Calculated properties

Sn2SSe3 (space group Pmn21), neutral point defect V(Sn) (next to 2 S and 4 Se), 24-atom supercell, elemental reference states
functional: rev-vdW-DF2
ΔEf: 2.5 eV

NpBr3 (space group P63/m), (0001) surface, 4.4 Å film
functional: r²SCAN
VBM depth below vacuum: 5.4 eV

TaPtSi (space group P21/m)
functional: MACE-MPA-0 (machine-learned potential)
bulk modulus: 169 GPa

LaAgOSe (space group P4/nmm)
functional: LDA
elastic stiffness c13: 61.06 GPa
elastic stiffness c33: 94.72 GPa
elastic stiffness c44: 39.52 GPa
Voigt-Reuss-Hill Poisson ratio ν_VRH: 0.292
longitudinal acoustic velocity (polycrystalline average): 4.313 km/s
polycrystalline shear wave velocity: 2.337 km/s

CsLiTeBr2Cl4 (space group C2)
functional: HSE06
CsLiTeCl6–CsLiTeBr6 mixing energy (P312 endmembers as reference): -1.914 meV/atom

Nb6PtAl (space group Pm-3), neutral point defect Pt(Nb), 32-atom supercell, elemental reference states
functional: r²SCAN-L
remark: doubtful: it includes the strain energy of another functional's geometry
ΔEf: -0.9 eV

WMo3S6Te2 (space group P3m1)
functional: PBEsol+DMFT
largest long-lived d-shell local moment in the paramagnetic state: 0.028 Bohr magnetons
largest unscreened (instantaneous) d-shell local moment: 1.755 Bohr magnetons

Ca2PdIn8 (space group P4/mmm)
functional: HSE03
elastic stiffness c33: 72.02 GPa
elastic stiffness c44: 26.56 GPa
Voigt-Reuss-Hill Poisson ratio ν_VRH: 0.293

Li2Ba2SbBi (11-20) surface (space group P-6m2), d_slab = 4.9 Å
functional: PBEsol
EA: 2.1 eV

ferroelectric lithium niobate, point defect Ga(Li), 1 out of 8
functional: r²SCAN
remark: doubtful: the moment doesn't fit the electron count, so bands are partly filled on this k-mesh
calculated maximum bandgap in the neighbourhood of the Fermi energy: 3.436 eV
calculated energy of the lowest unoccupied state relative to the highest occupied state: 0.000 eV
expt.: undoped LiNbO3 (R3c): optical gap 3.8 eV (single crystal, onset of fundamental absorption, approximate)

NiSeS (space group P213), (001) surface, 11.3 Å film
functional: LDA
remark: doubtful: it includes the strain energy of another functional's geometry
surface energy γ: 0.7 J/m²

Ta2W2Mo (space group R-3m)
functional: WC
density of states N(E) averaged over approximately EF ± 0.2 eV: 0.515 states/eV per atom

CrNiGe (space group Cmcm)
functional: PBEsol+DMFT
largest long-lived d-shell local moment in the paramagnetic state: 2.446 Bohr magnetons
largest unscreened (instantaneous) d-shell local moment: 2.997 Bohr magnetons

Zr3Co2PdAl3 (space group P-62m)
functional: LDA
density of states N(E) averaged over approximately EF ± 0.2 eV: 0.564 states/eV per atom

Ni2ZnSn2Pb2 (space group Cm)
functional: HISS
V/N: 20 Å³ per atom

MnIr2Al4 (0001) surface (space group R-3m), d_slab = 6.7 Å
functional: PBEsol
density of states N(E) averaged over approximately EF ± 0.2 eV: 0.681 states/eV per atom
near-EF spin polarization: -49.87 %
max. atomic spin moment ms: 3.013 Bohr magnetons

Yb2CoNi3Si4 (space group C222)
functional: HSE06
total magnetic moment per atom: 0.2 Bohr magnetons per atom

Ca2Pt4Zn3Sn (space group P-4m2), neutral point defect V(Ca), 30-atom supercell, elemental reference states
functional: r²SCAN+SOC
remark: doubtful: it includes the strain energy of another functional's geometry
ΔEf: 3.9 eV

BaGeAsP (space group I212121)
functional: r²SCAN
ΔEf: -0.7 eV/atom

RuPdGaAl (space group Pmmm), Zn substituting for Ga, 1 in 8
functional: r²SCAN
density of states N(E) averaged over approximately EF ± 0.4 eV: 0.246 states/eV per atom

In8SiGe3O4 (space group C2)
functional: OFR2
remark: doubtful: the average over energy may be far from the value at the Fermi level itself, and can even change the other way
density of states N(E) averaged over approximately EF ± 0.4 eV: 0.141 states/eV per atom

CoVO4 (space group C2/m)
functional: r²SCAN
lattice parameter a: 11.61 Å
b: 3.658 Å
c: 6.261 Å

BaH2O7Cl2 (space group C2/c), point defect P(O) (site 4 of 4), 1 out of 14
functional: rev-vdW-DF2
calculated energy of the lowest unoccupied state relative to the highest occupied state: 0.678 eV

Mg5Pd2Cu (space group Pbam), point defect Al(Mg) (13-fold site), 1 out of 20
functional: HISS
density of states N(E) averaged over approximately EF ± 0.4 eV: 0.276 states/eV per atom